DFT (PBEsol) gives ZrHfSiGeO8 (I-4m2) an excess enthalpy over a mechanical mixture of I-4m2 HfZrSi2O8 and I-4m2 HfZrGe2O8 of 7.825 meV/atom and a mh* (harmonic average over directions) of 2.551 m₀.